Q: What does transition-state theory on r²SCAN+rVV10 give for the reaction O-Hf(C5H5)(NMe2)2* + NH3 → O-Hf(NH2)(NMe2)2* + CpH (co-reactant's ligand exchange; following O-H* + HfCp(NMe2)3 → O-Hf(C5H5)(NMe2)2* + HNMe2; the grafted Hf is bonded to one O of the surface) on α-cristobalite SiO$_2$(101) with single silanols (one OH per surface Si) at 4.9 per nm² (1.63 nm² slab cell) (remark: this method missed its lab check on barriers; a barrierless path may exist; a higher saddle may lie on the way; the products lie above the transition state)?
A: The log10 k$_{ads}$→TS (k in s⁻¹) at 300 °C is 0.7 and the log10 k$_{ads}$→TS (k in s⁻¹) at 400 °C is 2.6.

Task: estimate the DFT-r2SCAN result for an H atom (neighbours Zn at 1.65 Å (which has 4 O), Zn at 2.11 Å (3 O), In at 2.25 Å (3 O); nearest O at 2.65 and 2.71 Å) at an O vacancy holding one H (charge 0; as H on metal; the missing O was bonded to 1 In and 3 Zn; nearest metals In at 1.6 Å, Zn at 2.2 Å, Zn at 2.3 Å, Zn at 3.0 Å and In at 3.2 Å) in glassy InGaZnO$_4$ (remark: a learned potential made the glass; it may ionize in a larger cell; this form is never the stable one in HSE06).
Answer: spin-up minus spin-down s-electron count in the atomic PAW sphere 0.042 electrons

Task: estimate the rev-vdW-DF2 result for SiHOCH(CH$_3$)$_2$ on the silicon-terminated (021) surface of C49-phase TiSi$_2$ (lattice parameters a < c < b) (remark: the surface itself rearranges).
Answer: Si-H bond length of the adsorbed species 1.50 angstrom

Q: What does transition-state theory on optB88-vdW//r²SCAN+rVV10 (no better than guessing on published processes) give for the initial uptake of tetrakis(dimethylamido)zirconium after the inhibitor acetylacetone (enol) (100 Pa; a full layer wherever it stays) on bare W(110) vs. a-SiO$_2$ (4.1 OH/nm²) (precursor supplied at 10 Pa) (remark: r2SCAN+rVV10 missed its lab check on sticking probabilities; first steps on ideal surfaces, not a film's selectivity; one patch of a glass that a learned potential made; the slab has a lower form; this approach missed its lab check on selectivity; uptake on SiO2 may be too high; uptake on W(110) may be too high)?
A: The log10 of the uptake rate ratio of W(110) to SiO$_2$ at 150 °C is -22.6, the log10 of the uptake rate ratio of W(110) to SiO$_2$ at 250 °C is -20.4 and the log10 of the uptake rate ratio of W(110) to SiO$_2$ at 350 °C is -18.9.

Q: What does r²SCAN + dilute-defect thermodynamics with r²SCAN vibrations give for a Ca self-interstitial in CaSi [Cmcm, orthorhombic] (lowest-energy non-dumbbell interstitial found, in an open site) (remark: not checked against measurements; uses lower magnetic states in which it wasn't relaxed)?
A: The log10 of the equilibrium defect concentration per lattice site at 400 °C in the stoichiometric crystal is -28.1, the lg c$_d$ at thermal equilibrium, 400 °C, +0.2 at.% Ca off stoichiometry, c$_d$ per lattice site is -20.4 and the lg c$_d$ at thermal equilibrium, 400 °C, +0.2 at.% Si off stoichiometry, c$_d$ per lattice site is -34.5.

Q: What does ωB97M-V//ωB97X-D3(BJ) give for gaseous SnClBr2⁺ (cation of: dibromochlorotin)?
A: The lowest-energy spin multiplicity is 1.

Task: estimate the r²SCAN on r²SCAN+rVV10 geometries result for an O atom (in Cl2HMoO2; bonded to Mo, and to Si and Ge of the surface) of reacted MoO2Cl2 (split into Cl2MoO (on Ge and H) and O (on Ge and Si)) on Si$_{0.5}$Ge$_{0.5}$(100) with every Si–Ge dimer saturated by OH (on Si) and H (on Ge), adjacent dimers in a row oppositely oriented (at a coverage of 0.82/nm²) (remark: one random arrangement of the alloy; other products may be lower).
Answer: O Bader charge (ground state) -1.45 e, atoms-in-molecules (AIM) charge on O with the core vacancy present and its charge counted -0.91 e and adsorbate Bader electron gain in the core-hole state (overstates charge transfer) 0.35

Q: What does DFT-PBEsol give for randomly located titanium vacancy defects (V_Ti) in TiC [Fm-3m, cubic] (concentration 6% on the titanium sublattice, 2.9 per 100 sites overall)?
A: The density ρ is 4.80 g/cm^3 and the volume change relative to the perfect crystal with the same number of lattice sites (uncertainty at least 0.5 percentage points) is -0.4 %.

Task: estimate the r²SCAN+rVV10 result for a vacuum-separated Hf$_{0.5}$Zr$_{0.5}$O$_2$ (101) slab containing 5 cation planes and constructed from the tetragonal structure (space group P42/nmc) (indices in the a, b, c = 3.6, 3.6, 5.2 Å setting, Hf/Zr alternating plane by plane, after adsorption of 3 H$_2$O per side per 45 Å² cell) (remark: not checked against measurements; it may have no barrier to the lower form; only metastable).
Answer: excess energy over the bulk monoclinic (P21/c) polymorph and free H$_2$O molecules at 0 K 109.3 meV per cation and relative energy (vs. this slab's lowest-energy structure found) 29 meV per cation

Task: estimate the RPBE ΔSCF on r²SCAN+rVV10 geometries result for a surface Co atom (bonded to 9 Co, and to Cl of the adsorbate; 0.1 Å above the adsorbate-free surface's top heavy atom; one of 7 alike) beside the adsorbed product of the step MoCl4* → MoCl3* + Cl* (earlier: MoCl5 dissociates at its bond to Cl) on clean Co(0001) (at a coverage of 1.19/nm²) (remark: its lab check passed, but had no case like this; the product may have lower forms; about the mean of a spin-split line).
Answer: Co 2p3/2 core-level shift with respect to the substrate line -0.21 eV

Task: estimate the DFT-r2SCAN result for the hop of a single Nb impurity into an adjacent Cu vacancy in Cu [Fm-3m, cubic] (jump distance 2.53 Å, fractional displacement (0, 0.5, 0.5)) (remark: not checked against measurements; may depend on the cell's size).
Answer: migration barrier 0.38 eV

Task: estimate the r²SCAN+rVV10 result for a free-standing (-111) film of 5 cation layers cut from monoclinic (P21/c) HfO2 (with 1 HF taken up on each face per 44 Å² cell) (remark: not checked against measurements).
Answer: surface stress along the 6.69 Å cell edge (tensile positive) 2.29 N/m, surface stress ⊥ 6.69 Å cell edge (+ tensile, − compressive) 3.09 N/m and magnitude of the surface shear stress along the 6.69 Å cell edge 0.77 N/m